Calculated properties

* tetragonal La₂ScPd₂ (space group P4/mbm, tetragonal): r2SCAN meta-GGA mean Bader basin volume (La) 24.0 Å³, mean Bader basin volume (Sc) 20.3 Å³, mean Bader basin volume (Pd) 28.8 Å³
* tetragonal La₂RuIr₃P₄ (space group P4̄m2, tetragonal): r2SCAN meta-GGA mean Bader basin volume (La) 19.1 Å³, mean Bader basin volume (Ru) 16.7 Å³, mean Bader basin volume (Ir) 18.9 Å³, mean Bader basin volume (P) 14.6 Å³
* Y6Al2CO (space group Fm-3m): r2SCAN meta-GGA mean Bader basin volume (Y) 17.7 Å³, mean Bader basin volume (Al) 41.6 Å³, mean Bader basin volume (C) 18.3 Å³, mean Bader basin volume (O) 13.3 Å³
* ScAuSi (space group Pnma): r2SCAN meta-GGA mean Bader basin volume (Sc) 11.1 Å³, mean Bader basin volume (Au) 23.1 Å³, mean Bader basin volume (Si) 17.9 Å³
* monoclinic RbNaMnI₄ (space group P2₁/m, monoclinic): r2SCAN+U+rVV10 mean Bader basin volume (Rb) 30.5 Å³, mean Bader basin volume (Na) 11.3 Å³, mean Bader basin volume (Mn) 15.8 Å³, mean Bader basin volume (I) 55.4 Å³
* tetragonal In₁₁Te₁₆ (space group P4̄m2, tetragonal): r2SCAN+rVV10 mean Bader basin volume (In) 21.5 Å³, mean Bader basin volume (Te) 41.8 Å³
* orthorhombic Mg₈RhPd₂ (space group Immm, orthorhombic): r2SCAN meta-GGA mean Bader basin volume (Mg) 7.2 Å³, mean Bader basin volume (Rh) 52.4 Å³, mean Bader basin volume (Pd) 45.0 Å³
* triclinic Cs₄B₉Se₉ (space group P1̄, triclinic): r2SCAN+rVV10 mean Bader basin volume (Cs) 39.4 Å³, mean Bader basin volume (B) 7.3 Å³, mean Bader basin volume (Se) 37.6 Å³
* rhombohedral Ba₁₂PtAg₆ (space group R3̄, rhombohedral): r2SCAN meta-GGA mean Bader basin volume (Ba) 40.4 Å³, mean Bader basin volume (Pt) 48.8 Å³, mean Bader basin volume (Ag) 56.7 Å³
* LiGd2Ru (space group Fm-3m): r2SCAN meta-GGA mean Bader basin volume (Li) 3.7 Å³, mean Bader basin volume (Gd) 21.9 Å³, mean Bader basin volume (Ru) 38.3 Å³
* NbPd9In2 (space group P4/mmm): r2SCAN meta-GGA mean Bader basin volume (Nb) 12.6 Å³, mean Bader basin volume (Pd) 16.3 Å³, mean Bader basin volume (In) 14.8 Å³
* beta-silver orthovanadate: r2SCAN meta-GGA mean Bader basin volume (Ag) 19.9 Å³, mean Bader basin volume (V) 7.5 Å³, mean Bader basin volume (O) 13.5 Å³
* monoclinic CuCrP₂S₆ (copper chromium thiophosphate) (space group P2₁/c, monoclinic): r2SCAN+rVV10 mean Bader basin volume (Cu) 14.8 Å³, mean Bader basin volume (Cr) 10.2 Å³, mean Bader basin volume (P) 11.1 Å³, mean Bader basin volume (S) 25.0 Å³
* La2Pt4Sb3As (space group P-4m2): r2SCAN meta-GGA mean Bader basin volume (La) 22.6 Å³, mean Bader basin volume (Pt) 23.7 Å³, mean Bader basin volume (Sb) 21.2 Å³, mean Bader basin volume (As) 19.3 Å³
* rhombohedral Tl₃RhO₆ (space group R3̄, rhombohedral): r2SCAN meta-GGA mean Bader basin volume (Tl) 17.4 Å³, mean Bader basin volume (Rh) 11.6 Å³, mean Bader basin volume (O) 12.6 Å³
* monoclinic TiTeSe₄ (space group C2/m, monoclinic): r2SCAN+rVV10 mean Bader basin volume (Ti) 9.9 Å³, mean Bader basin volume (Te) 21.0 Å³, mean Bader basin volume (Se) 30.7 Å³
* ScZrIn2 (space group Cmmm): r2SCAN meta-GGA mean Bader basin volume (Sc) 13.6 Å³, mean Bader basin volume (Zr) 19.1 Å³, mean Bader basin volume (In) 27.9 Å³
* hexagonal Na₂MgSn (space group P6₃/mmc, hexagonal): r2SCAN meta-GGA mean Bader basin volume (Na) 11.4 Å³, mean Bader basin volume (Mg) 13.2 Å³, mean Bader basin volume (Sn) 74.3 Å³
* 6H-perovskite Ba₃CeRu₂O₉: r2SCAN meta-GGA mean Bader basin volume (Ba) 22.9 Å³, mean Bader basin volume (Ce) 14.9 Å³, mean Bader basin volume (Ru) 10.3 Å³, mean Bader basin volume (O) 13.0 Å³
* monoclinic Sr₂HfMoO₆ (space group P2₁/c, monoclinic): r2SCAN+U mean Bader basin volume (Sr) 16.1 Å³, mean Bader basin volume (Hf) 9.7 Å³, mean Bader basin volume (Mo) 10.3 Å³, mean Bader basin volume (O) 13.4 Å³
* monoclinic Ca₈Rh₂Pd (space group Cm, monoclinic): r2SCAN meta-GGA mean Bader basin volume (Ca) 19.6 Å³, mean Bader basin volume (Rh) 58.7 Å³, mean Bader basin volume (Pd) 52.5 Å³
* B2 SmCd: r2SCAN meta-GGA mean Bader basin volume (Sm) 22.8 Å³, mean Bader basin volume (Cd) 31.7 Å³
* tetragonal NbW₄Cr (space group P4/mmm, tetragonal): r2SCAN meta-GGA mean Bader basin volume (Nb) 13.7 Å³, mean Bader basin volume (W) 17.0 Å³, mean Bader basin volume (Cr) 11.3 Å³
* orthorhombic Be₂PN₃ (space group Cmc2₁, orthorhombic): r2SCAN meta-GGA mean Bader basin volume (Be) 1.5 Å³, mean Bader basin volume (P) 3.3 Å³, mean Bader basin volume (N) 13.5 Å³
* rhombohedral Sr₂Pt₂Zn₁₅ (space group R3̄m, rhombohedral): r2SCAN meta-GGA mean Bader basin volume (Sr) 18.1 Å³, mean Bader basin volume (Pt) 21.4 Å³, mean Bader basin volume (Zn) 15.6 Å³
* rhombohedral ZrV₂Pd₉ (space group R3̄m, rhombohedral): r2SCAN meta-GGA mean Bader basin volume (Zr) 12.0 Å³, mean Bader basin volume (V) 10.4 Å³, mean Bader basin volume (Pd) 16.5 Å³
* SrAlSi (space group P-6m2): r2SCAN meta-GGA mean Bader basin volume (Sr) 20.4 Å³, mean Bader basin volume (Al) 15.3 Å³, mean Bader basin volume (Si) 39.0 Å³
* cubic Ta₆FeIn (space group Pm3̄, cubic): r2SCAN meta-GGA mean Bader basin volume (Ta) 17.6 Å³, mean Bader basin volume (Fe) 15.6 Å³, mean Bader basin volume (In) 19.4 Å³
* tetragonal FeRh₄Zn₂In (space group P4/mmm, tetragonal): r2SCAN meta-GGA mean Bader basin volume (Fe) 10.3 Å³, mean Bader basin volume (Rh) 16.7 Å³, mean Bader basin volume (Zn) 10.9 Å³, mean Bader basin volume (In) 13.8 Å³
* Sc8IrAg2 (space group C2/m): r2SCAN meta-GGA mean Bader basin volume (Sc) 14.4 Å³, mean Bader basin volume (Ir) 43.9 Å³, mean Bader basin volume (Ag) 38.8 Å³
* tetragonal Ba₃Bi₂O₇ (space group I4/mmm, tetragonal): r2SCAN meta-GGA mean Bader basin volume (Ba) 25.1 Å³, mean Bader basin volume (Bi) 14.1 Å³, mean Bader basin volume (O) 15.5 Å³
* tetragonal MnNiPt₆ (space group P4/mmm, tetragonal): r2SCAN meta-GGA mean Bader basin volume (Mn) 9.5 Å³, mean Bader basin volume (Ni) 9.9 Å³, mean Bader basin volume (Pt) 16.3 Å³